DFT results

a-InGaZnO (In:Ga:Zn = 2:3:1), In atom (bonded to 6 O; 3.66 Å from the defect) at an O vacancy holding one H (charge +1; as H on metal; the missing O was bonded to 1 In and 2 Ga; nearest metals Ga at 1.7 Å, In at 2.0 Å, Ga at 2.8 Å, Ga at 2.9 Å and Ga at 3.3 Å) by DFT (r2SCAN) (remark: such values missed their lab check, which had only other elements; a learned potential made the glass) => indium-115 quadrupolar coupling C_Q 350 MHz, quadrupole asymmetry parameter η 0.37
a-InGaZnO (In:Ga:Zn = 4:1:1), In atom (bonded to 5 O at 2.06 to 2.40 Å), quenched structure 3, no defects by DFT (r2SCAN) (remark: such values missed their lab check, which had only other elements; a learned potential made the glass) => indium-115 quadrupolar coupling C_Q -272 MHz, quadrupole asymmetry parameter η 0.21
non-crystalline InGaZnO4, In atom (bonded to 4 O and 1 H; to 4 O without the defect; 2.16 Å from the defect) at an O vacancy holding one H (charge -1; as H on metal; the missing O was bonded to 2 In and 1 Ga; nearest metals In at 1.9 Å, In at 2.5 Å, Ga at 3.1 Å, Ga at 3.7 Å and Ga at 3.8 Å) by LAK on r2SCAN geometries (remark: such values missed their lab check, which had only other elements; a learned potential made the glass; it may ionize in a larger cell; metals trap two of the electrons, and in HSE06 such forms are almost never as stable as charge +1) => indium-115 quadrupolar coupling C_Q 304 MHz
a-InGaZnO (In:Ga:Zn = 2:1:1), In atom (bonded to 6 O at 2.14 to 2.26 Å) (the higher in coupling of 2 such), quenched structure 3, no defects by LAK on r2SCAN geometries (remark: such values missed their lab check, which had only other elements; a learned potential made the glass) => indium-115 quadrupolar coupling C_Q 162 MHz
a-InGaZnO (In:Ga:Zn = 3:2:1), In atom (neighbours O at 2.12, 2.15, 2.21 and 2.28 Å; H at 1.73 Å; nearest metal In at 3.28 Å; 1.73 Å from the defect) at interstitial H (charge -1; as H on metal; nearest metals In at 1.7 Å, Zn at 2.8 Å, In at 3.1 Å, Ga at 3.2 Å and Ga at 3.2 Å) by DFT (r2SCAN) (remark: such values missed their lab check, which had only other elements; a learned potential made the glass; usually not the lowest form at this charge; the sign means little, as η is near 1) => indium-115 quadrupolar coupling C_Q 476 MHz, quadrupole asymmetry parameter η 0.93
a-InGaZnO (In:Ga:Zn = 10:1:1), In atom (bonded to 5 O; 3.13 Å from the defect) at an O vacancy (charge 0; the missing O was bonded to 2 In and 1 Ga; nearest metals Ga at 1.8 Å, In at 2.1 Å, In at 2.6 Å, In at 3.1 Å and In at 3.2 Å) by HSE06 on r2SCAN geometries (remark: such values missed their lab check, which had only other elements; a learned potential made the glass; it may ionize in a larger cell) => indium-115 quadrupolar coupling C_Q -99 MHz
amorphous indium gallium oxide with an atomic In:Ga ratio of 2:1, In atom (with a share of the trapped electrons; neighbours O at 2.08, 2.10 and 2.12 Å; nearest metal In at 2.90 Å; 3.64 Å from the defect) at interstitial H (charge -1; as a hydroxyl; nearest metals Ga at 2.3 Å, In at 2.6 Å, Ga at 2.7 Å, In at 3.0 Å and Ga at 3.5 Å) by LAK on r2SCAN geometries (remark: such values missed their lab check, which had only other elements; a learned potential made the glass; it may ionize in a larger cell; metals trap two of the electrons, and in HSE06 such forms are almost never as stable as charge +1; includes a lasting rearrangement of the glass) => indium-115 quadrupolar coupling C_Q 201 MHz, quadrupole asymmetry parameter η 0.53
a-InGaZnO (In:Ga:Zn = 3:1:1), In atom (bonded to 6 O at 2.03 to 2.46 Å), quenched structure 1, no defects by LAK on r2SCAN geometries (remark: such values missed their lab check, which had only other elements; a learned potential made the glass; the sign means little, as η is near 1) => indium-115 quadrupolar coupling C_Q -301 MHz
a-InGaZnO (In:Ga:Zn = 1:3:2), In atom (bonded to 5 O; 3.22 Å from the defect) at interstitial H (charge -1; as H on metal; nearest metals Zn at 1.7 Å, In at 1.8 Å, Ga at 2.8 Å, In at 3.2 Å and Zn at 3.2 Å) by DFT (r2SCAN) (remark: such values missed their lab check, which had only other elements; a learned potential made the glass; the structure isn't a minimum in HSE06; usually not the lowest form at this charge) => indium-115 quadrupolar coupling C_Q 382 MHz, quadrupole asymmetry parameter η 0.30
amorphous In-Ga-Zn oxide (In:Ga:Zn = 4:2:3), In atom (bonded to 4 O at 1.97 to 2.14 Å), defect-free, quenched sample 5 by DFT (r2SCAN) (remark: such values missed their lab check, which had only other elements; a learned potential made the glass) => indium-115 quadrupolar coupling C_Q -350 MHz, quadrupole asymmetry parameter η 0.48
amorphous indium gallium oxide with an atomic In:Ga ratio of 3:1, In atom (bonded to 5 O; 3.54 Å from the defect) at an O vacancy (charge +2; the missing O was bonded to 4 In; nearest metals In at 2.3 Å, In at 2.3 Å, In at 2.5 Å, In at 3.0 Å and In at 3.2 Å) by LAK on r2SCAN geometries (remark: such values missed their lab check, which had only other elements; a learned potential made the glass; includes a lasting rearrangement of the glass) => indium-115 quadrupolar coupling C_Q 164 MHz
non-crystalline In2O3, In atom (bonded to 5 O at 2.05 to 2.18 Å), quenched structure 3, no defects by DFT (r2SCAN) (remark: such values missed their lab check, which had only other elements; a learned potential made the glass; the sign means little, as η is near 1) => indium-115 quadrupolar coupling C_Q 122 MHz, quadrupole asymmetry parameter η 0.96
a-InGaZnO (In:Ga:Zn = 2:2:1), In atom (neighbours O at 2.13, 2.14, 2.16, 2.22 and 2.25 Å; H at 1.87 Å; nearest metal Ga at 3.07 Å; 1.87 Å from the defect) at interstitial H (charge -1; as H on metal; nearest metals In at 1.9 Å, In at 2.0 Å, In at 2.8 Å, In at 3.1 Å and In at 3.4 Å) by DFT (r2SCAN) (remark: such values missed their lab check, which had only other elements; a learned potential made the glass; usually not the lowest form at this charge; the sign means little, as η is near 1) => indium-115 quadrupolar coupling C_Q 120 MHz, quadrupole asymmetry parameter η 0.95
a-InGaZnO (In:Ga:Zn = 1:1:4), In atom (with a share of the trapped electrons; neighbours O at 2.14, 2.17, 2.22 and 2.24 Å; nearest metal In at 2.90 Å; 4.18 Å from the defect) at interstitial H (charge -1; as a hydroxyl; nearest metals Zn at 2.2 Å, Zn at 2.7 Å, In at 2.7 Å, Zn at 2.7 Å and Zn at 2.8 Å) by HSE06 on r2SCAN geometries (remark: such values missed their lab check, which had only other elements; a learned potential made the glass; it may ionize in a larger cell; metals trap two of the electrons, and in HSE06 such forms are almost never as stable as charge +1) => indium-115 quadrupolar coupling C_Q 212 MHz, quadrupole asymmetry parameter η 0.48
amorphous In-Ga-Zn oxide (In:Ga:Zn = 5:1:3), In atom (neighbours O at 2.07, 2.10, 2.15, 2.15 and 2.23 Å; nearest metal Zn at 2.94 Å; 2.32 Å from the defect) at an O vacancy (charge +2; the missing O was bonded to 3 In and 1 Ga; nearest metals In at 2.3 Å, In at 2.3 Å, Ga at 2.5 Å, In at 2.6 Å and In at 3.4 Å) by LAK on r2SCAN geometries (remark: such values missed their lab check, which had only other elements; a learned potential made the glass) => indium-115 quadrupolar coupling C_Q 316 MHz, quadrupole asymmetry parameter η 0.85
amorphous indium gallium oxide with an atomic In:Ga ratio of 1:1, In atom (bonded to 4 O and 1 H; to 5 O without the defect; 1.94 Å from the defect) at an O vacancy holding one H (charge +1; as H on metal; the missing O was bonded to 2 In and 1 Ga; nearest metals Ga at 1.7 Å, In at 2.1 Å, In at 2.8 Å, Ga at 3.1 Å and Ga at 3.2 Å) by LAK on r2SCAN geometries (remark: such values missed their lab check, which had only other elements; a learned potential made the glass) => indium-115 quadrupolar coupling C_Q 173 MHz